First-principles data

LAK with a full core hole on r2SCAN geometries gives an O atom (neighbours Ga at 1.93 Å (which has 4 O), In at 2.20 Å (5 O), In at 2.37 Å (5 O), In at 2.42 Å (6 O); 3.18 Å from the defect) at an O vacancy (charge 0; the missing O was bonded to 2 In and 2 Ga; nearest metals Ga at 1.7 Å, In at 2.3 Å, Ga at 2.4 Å, In at 2.5 Å and Ga at 3.5 Å) in amorphous In-Ga oxide (In:Ga = 3:1) (1 eV broadening, energy scale calibrated to ZnO's measured peak) (remark: not checked against measurements; a learned potential made the glass; the structure isn't a minimum in HSE06; it may ionize in a larger cell) a peak cross-section of the O K-edge absorption (1st of 2 peaks) of 1.54 Mb and a peak cross-section of the O K-edge absorption (2nd of 2 peaks) of 0.66 Mb. r2SCAN with a full core hole predicts that an O atom (neighbours In at 2.07 Å (which has 5 O), In at 2.11 Å (7 O), In at 2.27 Å (7 O), In at 2.42 Å (6 O)) in amorphous indium-gallium oxide (2:1 In:Ga) (pristine, quenched model 5, 1 eV broadening, energies calibrated against the measured ZnO peak) (remark: not checked against measurements; a learned potential made the glass) has a peak cross-section of the O K-edge absorption (1st of 4 peaks) of 0.93 Mb, a peak cross-section of the O K-edge absorption (2nd of 4 peaks) of 0.71 Mb, a peak cross-section of the O K-edge absorption (3rd of 4 peaks) of 0.81 Mb and a peak cross-section of the O K-edge absorption (4th of 4 peaks) of 0.50 Mb. LAK with a full core hole on r2SCAN geometries gives an O atom (neighbours Ga at 1.84 Å (which has 4 O), Ga at 1.88 Å (5 O), In at 2.17 Å (5 O)) in amorphous multicomponent oxide with In, Ga and Zn cations in a mole ratio of 1:3:2 (pristine, quenched model 7, 1 eV broadening, energies calibrated against the measured ZnO peak) (remark: not checked against measurements; a learned potential made the glass) a peak cross-section of the O K-edge absorption (1st of 3 peaks) of 1.01 Mb, a peak cross-section of the O K-edge absorption (2nd of 3 peaks) of 1.02 Mb and a peak cross-section of the O K-edge absorption (3rd of 3 peaks) of 0.59 Mb. r2SCAN with half a core hole predicts that an O atom (neighbours Ga at 1.79 Å (which has 4 O), In at 2.11 Å (5 O), In at 2.12 Å (6 O)) in amorphous In-Ga oxide (In:Ga = 1:1) (defect-free, quenched sample 5, 1 eV broadening, energy scale calibrated to ZnO's measured peak) (remark: not checked against measurements; a learned potential made the glass) has a peak cross-section of the O K-edge absorption (1st of 4 peaks) of 1.15 Mb, a peak cross-section of the O K-edge absorption (2nd of 4 peaks) of 0.80 Mb, a peak cross-section of the O K-edge absorption (3rd of 4 peaks) of 0.85 Mb and a peak cross-section of the O K-edge absorption (4th of 4 peaks) of 0.72 Mb. r2SCAN with a full core hole gives an O atom (neighbours In at 2.02 Å (which has 5 O), In at 2.11 Å (6 O), In at 2.15 Å (6 O)) in amorphous multicomponent oxide with In, Ga and Zn cations in a mole ratio of 2:2:1 (pristine, quenched model 8, 1 eV broadening, energies calibrated against the measured ZnO peak) (remark: not checked against measurements; a learned potential made the glass) a peak cross-section of the O K-edge absorption (1st of 3 peaks) of 1.03 Mb, a peak cross-section of the O K-edge absorption (2nd of 3 peaks) of 0.74 Mb and a peak cross-section of the O K-edge absorption (3rd of 3 peaks) of 0.41 Mb. LAK with a full core hole on r2SCAN geometries gives an O atom (neighbours Zn at 1.90 Å (which has 4 O), Zn at 1.92 Å (4 O), Zn at 2.00 Å (3 O), Zn at 2.00 Å (4 O); 2.61 Å from the defect) at an O vacancy (charge 0; the missing O was bonded to 4 Zn; nearest metals Zn at 1.6 Å, Zn at 1.7 Å, Zn at 1.8 Å, Zn at 2.5 Å and In at 3.0 Å) in amorphous indium-zinc oxide (1:5 In:Zn) (1 eV line broadening, absolute energy scale set by the measured peak of ZnO) (remark: not checked against measurements; a learned potential made the glass; it may ionize in a larger cell) a peak cross-section of the O K-edge absorption (1st of 3 peaks) of 0.84 Mb, a peak cross-section of the O K-edge absorption (2nd of 3 peaks) of 1.06 Mb and a peak cross-section of the O K-edge absorption (3rd of 3 peaks) of 0.35 Mb. LAK with a full core hole on r2SCAN geometries predicts that an O atom (neighbours In at 2.07 Å (which has 6 O), In at 2.14 Å (5 O), In at 2.23 Å (6 O), In at 2.33 Å (6 O)) in amorphous indium-zinc oxide (2:1 In:Zn) (pristine, quenched model 6, 1 eV broadening, energies calibrated against the measured ZnO peak) (remark: not checked against measurements; a learned potential made the glass) has a peak cross-section of the O K-edge absorption (1st of 3 peaks) of 1.04 Mb, a peak cross-section of the O K-edge absorption (2nd of 3 peaks) of 0.81 Mb and a peak cross-section of the O K-edge absorption (3rd of 3 peaks) of 0.35 Mb. r2SCAN with a full core hole gives an O atom (of a hydroxyl; neighbours Zn at 1.99 Å (which has 4 O), Zn at 2.00 Å (5 O), Zn at 2.07 Å (5 O); H at 1.008 Å; 1.01 Å from the defect) at interstitial H (charge +1; as a hydroxyl; nearest metals Zn at 2.4 Å, Zn at 2.5 Å, Zn at 2.5 Å, Zn at 2.6 Å and Zn at 2.8 Å) in amorphous gallium-zinc oxide (1:5 Ga:Zn) (1 eV line broadening, absolute energy scale set by the measured peak of ZnO) (remark: not checked against measurements; a learned potential made the glass; includes a lasting rearrangement of the glass) a peak cross-section of the O K-edge absorption (1st of 2 peaks) of 0.93 Mb and a peak cross-section of the O K-edge absorption (2nd of 2 peaks) of 1.35 Mb. r2SCAN with half a core hole predicts that an O atom (neighbours In at 2.05 Å (which has 4 O), In at 2.15 Å (5 O), In at 2.27 Å (5 O); 2.35 Å from the defect) at an O vacancy (charge +2; the missing O was bonded to 2 In and 2 Zn; nearest metals Zn at 2.2 Å, In at 2.5 Å, Zn at 2.6 Å, In at 2.6 Å and Zn at 3.3 Å) in amorphous indium-zinc oxide (1:2 In:Zn) (1 eV line broadening, absolute energy scale set by the measured peak of ZnO) (remark: not checked against measurements; a learned potential made the glass) has a peak cross-section of the O K-edge absorption (1st of 3 peaks) of 1.09 Mb, a peak cross-section of the O K-edge absorption (2nd of 3 peaks) of 0.74 Mb and a peak cross-section of the O K-edge absorption (3rd of 3 peaks) of 1.00 Mb. r2SCAN with half a core hole gives an O atom (neighbours Ga at 1.92 Å (which has 4 O), In at 2.19 Å (6 O), In at 2.21 Å (5 O), In at 2.43 Å (6 O); 2.69 Å from the defect) at an O vacancy (charge +2; the missing O was bonded to 3 In and 1 Zn; nearest metals In at 2.2 Å, Zn at 2.4 Å, In at 2.4 Å, In at 2.5 Å and Zn at 2.8 Å) in amorphous In-Ga-Zn oxide (In:Ga:Zn = 2:1:3) (1 eV broadening, energy scale calibrated to ZnO's measured peak) (remark: not checked against measurements; a learned potential made the glass) a peak cross-section of the O K-edge absorption (1st of 2 peaks) of 1.41 Mb and a peak cross-section of the O K-edge absorption (2nd of 2 peaks) of 0.91 Mb. r2SCAN with half a core hole predicts that an O atom (neighbours Zn at 1.96 Å (which has 4 O), Zn at 2.01 Å (4 O), Zn at 2.03 Å (4 O), In at 2.14 Å (5 O)) in amorphous indium-zinc oxide (1:3 In:Zn) (pristine, quenched model 7, 1 eV broadening, energies calibrated against the measured ZnO peak) (remark: not checked against measurements; a learned potential made the glass) has a peak cross-section of the O K-edge absorption (1st of 3 peaks) of 1.16 Mb, a peak cross-section of the O K-edge absorption (2nd of 3 peaks) of 1.25 Mb and a peak cross-section of the O K-edge absorption (3rd of 3 peaks) of 0.52 Mb. r2SCAN with half a core hole gives an O atom (neighbours Zn at 1.93 Å (which has 4 O), Zn at 1.95 Å (4 O), Zn at 2.00 Å (4 O), Zn at 2.13 Å (4 O)) in amorphous gallium-zinc oxide (1:2 Ga:Zn) (pristine, quenched model 1, 1 eV broadening, energies calibrated against the measured ZnO peak) (remark: not checked against measurements; a learned potential made the glass) a peak cross-section of the O K-edge absorption (1st of 3 peaks) of 1.02 Mb, a peak cross-section of the O K-edge absorption (2nd of 3 peaks) of 1.07 Mb and a peak cross-section of the O K-edge absorption (3rd of 3 peaks) of 0.61 Mb. r2SCAN with a full core hole predicts that an O atom (neighbours Zn at 1.89 Å (which has 4 O), Zn at 1.90 Å (4 O), Zn at 2.05 Å (4 O), Zn at 2.05 Å (4 O)) in amorphous multicomponent oxide with In, Ga and Zn cations in a mole ratio of 1:3:6 (pristine, quenched model 7, 1 eV broadening, energies calibrated against the measured ZnO peak) (remark: not checked against measurements; a learned potential made the glass) has a peak cross-section of the O K-edge absorption (1st of 3 peaks) of 1.14 Mb, a peak cross-section of the O K-edge absorption (2nd of 3 peaks) of 0.87 Mb and a peak cross-section of the O K-edge absorption (3rd of 3 peaks) of 0.57 Mb. r2SCAN with a full core hole predicts that an O atom (neighbours Zn at 1.87 Å (which has 4 O), Ga at 1.90 Å (3 O), In at 2.04 Å (5 O); 3.27 Å from the defect) at an O vacancy (charge 0; the missing O was bonded to 2 Ga and 1 Zn; nearest metals Zn at 1.6 Å, Ga at 1.7 Å, Ga at 2.3 Å, Ga at 2.8 Å and Zn at 3.7 Å) in amorphous multicomponent oxide with In, Ga and Zn cations in a mole ratio of 1:2:1 (1 eV line broadening, absolute energy scale set by the measured peak of ZnO) (remark: not checked against measurements; a learned potential made the glass) has a peak cross-section of the O K-edge absorption (1st of 3 peaks) of 0.91 Mb, a peak cross-section of the O K-edge absorption (2nd of 3 peaks) of 0.79 Mb and a peak cross-section of the O K-edge absorption (3rd of 3 peaks) of 0.44 Mb. r2SCAN with half a core hole gives an O atom (neighbours In at 2.05 Å (which has 5 O), In at 2.08 Å (5 O), In at 2.09 Å (5 O)) in amorphous indium-zinc oxide (5:1 In:Zn) (pristine, quenched model 4, 1 eV broadening, energies calibrated against the measured ZnO peak) (remark: not checked against measurements; a learned potential made the glass) a peak cross-section of the O K-edge absorption (1st of 3 peaks) of 0.95 Mb, a peak cross-section of the O K-edge absorption (2nd of 3 peaks) of 1.13 Mb and a peak cross-section of the O K-edge absorption (3rd of 3 peaks) of 0.41 Mb. LAK with a full core hole on r2SCAN geometries predicts that an O atom (neighbours Ga at 1.85 Å (which has 5 O), Ga at 1.88 Å (4 O), Ga at 2.10 Å (5 O)) in amorphous indium-gallium oxide (1:5 In:Ga) (pristine, quenched model 6, 1 eV broadening, energies calibrated against the measured ZnO peak) (remark: not checked against measurements; a learned potential made the glass) has a peak cross-section of the O K-edge absorption (1st of 3 peaks) of 1.15 Mb, a peak cross-section of the O K-edge absorption (2nd of 3 peaks) of 0.86 Mb and a peak cross-section of the O K-edge absorption (3rd of 3 peaks) of 0.45 Mb.